Calculated properties

GaB4As5 (Imm2), (100) surface, 5.2 Å film by HSE (remark: doubtful: it includes the strain energy of another functional's geometry) → surface energy 1.21 J/m²
HfIrNi$_2$Ge$_2$ (P4mm) by r²SCAN → lattice constant a 3.680 Å, lattice constant c 6.307 Å, density 12.31 g/cm³, mean distance to the nearest neighbour 2.416 Å, mean distance from Hf to its 9 nearest neighbours 2.788 Å
Zr2Ta6Rh (Immm) by HSE → formation energy -0.05 eV per atom
Fe$_4$Al$_3$Si (110) surface (P4/mmm), slab thickness = 4.0 Å by HSE → net magnetic moment 1.30 μB per atom
Zr$_3$Ta$_5$C$_8$ (Cm), neutral zirconium vacancy defect ($\mathrm{Vac_{Zr}}$) (site 3 of 3), relative to the pure elements, supercell of 48 atoms by rMS-RPBEl (remark: doubtful: it includes the strain energy of another functional's geometry) → formation energy 7.36 eV
AgZn4 (C2/m), (110) surface, 10.5 Å film by MACE-MPA-0 (machine-learned potential) → surface energy 0.70 J/m²
Hf$_2$Mo$_2$C$_3$ (P$\bar{1}$) by r²SCAN → density of states within about 0.4 eV of the Fermi level 0.391 states/eV per atom
Sc$_2$Sb$_2$Se$_3$Te$_3$ (Cm) by r²SCAN+D3(BJ) → mean spacing of the layers 9.873 Å
FeIn$_2$Se$_4$ (101) surface (I$\bar{4}$2m), slab thickness = 10.3 Å by r²SCAN+rVV10 → electron affinity 4.90 eV
NaLiMnI$_2$Br$_2$ (C2) by GGA-PBEsol → net magnetic moment 0.71 μB per atom
Y3Sc3P2As3Sb (Cm) by HSE → volume 22.8 Å³ per atom
Ta$_2$TiCr$_3$P$_3$ (Amm2) by PBEsol+DMFT → largest lasting moment of a d shell in the paramagnet 0.187 μB, largest instantaneous moment of a d shell 1.872 μB, mass enhancement of the quasiparticles 1.165
NbWTe4, two-dimensional (2D) nanosheet by LDA (remark: doubtful: it includes the strain energy of another functional's geometry) → energy of mixing from WTe2 and NbTe2 as such sheets 6.802 meV/atom
trigonal BaSi$_2$ (P$\bar{3}$m1), neutral gold interstitial ($\mathrm{Au_{i}}$), supercell of 27 atoms by r²SCAN → largest shift of a host atom 0.491 Å
V$_4$NiGa (010) surface (Cmmm), slab thickness = 12.4 Å by HISS+SOC → density of states within about 0.2 eV of the Fermi level 0.563 states/eV per atom
Fr2HCl (R-3m), Cs substituting for Fr, 1 in 14 by DSH → calculated widest gap near the Fermi level 5.598 eV, calculated gap between filled and empty levels 5.598 eV
In$_3$Al$_2$N$_3$As$_2$ (Cm), neutral fluorine interstitial ($\mathrm{F_{i}}$), supercell of 30 atoms by OFR2 → density of states within about 0.4 eV of the Fermi level 0.078 states/eV per atom
PbS$_2$, (010)-oriented slab, around 10 Å in thickness by r²SCAN → ionization potential 4.31 eV
MgAl$_2$O$_4$ spinel, lead dopant on a magnesium site ($\mathrm{Pb_{Mg}}$), site fraction 1/8 by PBEsol+D3(BJ) (remark: doubtful: it includes the strain energy of another functional's geometry) → substitution energy 6.32 eV
rock-salt InSe (Fm$\bar{3}$m), scandium dopant on an indium site ($\mathrm{Sc_{In}}$), site fraction 1/16 by r²SCAN → lattice constant a 5.868 Å, mean distance from the doped site to its 6 nearest neighbours 2.762 Å, change in volume per atom 0.180 %
Hf$_3$Pd$_5$ (110) surface (P4/mmm), slab thickness = 12.0 Å by WC → calculated band gap 0.00 eV
Hf$_2$MnB$_2$ (101) surface (P4/mbm), slab thickness = 4.4 Å by PBEsol+DMFT → largest lasting moment of a d shell in the paramagnet 0.571 μB, largest instantaneous moment of a d shell 1.985 μB, mass enhancement of the quasiparticles 1.341
ScMg$_2$Cu$_2$ (P$\bar{1}$) by r²SCAN → volume 18.4 Å³ per atom
Mg$_5$In (10$\bar{1}$0) surface (R32), slab thickness = 4.7 Å by GGA-PBEsol → surface energy 0.80 J/m²
Ca3GeN (Pm-3m), Si substituting for Ge, 1 in 8 by r²SCAN → lattice constant a 4.791 Å, mean distance from the doped site to its 12 nearest neighbours 3.379 Å, change in volume per atom -0.058 %
Heusler MgNi$_2$Sb, silver dopant on a nickel site ($\mathrm{Ag_{Ni}}$), site fraction 1/16 by rVV10 (remark: doubtful: it includes the strain energy of another functional's geometry) → substitution energy 0.89 eV
Ge3Si4 (I-4m2) by r²SCAN → lattice constant a 3.914 Å, lattice constant c 38.70 Å
VW$_2$GeSi$_5$ (I4mm), neutral germanium on the silicon site ($\mathrm{Ge_{Si}}$) (site 3 of 5), supercell of 36 atoms by GGA-PBEsol → density of states within about 0.4 eV of the Fermi level 0.263 states/eV per atom
Sc$_8$BiSb$_3$S$_4$ (Fmm2) by PET-OMAD-S (machine-learned potential) → volume 21.3 Å³ per atom
MoIrO$_6$ (P4/mnc), platinum dopant on an iridium site ($\mathrm{Pt_{Ir}}$), site fraction 1/4 by r²SCAN (remark: doubtful: the cell isn't fully relaxed) → density of states within about 0.4 eV of the Fermi level 0.417 states/eV per atom
Ti2GaC MAX phase (P63/mmc), (10-10) surface, 13.2 Å film by r²SCAN → work function 3.82 eV
Cs$_5$HF$_4$ (I4/m), neutral cesium vacancy defect ($\mathrm{Vac_{Cs}}$) (next to 4 F and 2 H), relative to the pure elements, supercell of 30 atoms by MACE-MPA-0+D3(BJ) (machine-learned potential) → formation energy 1.88 eV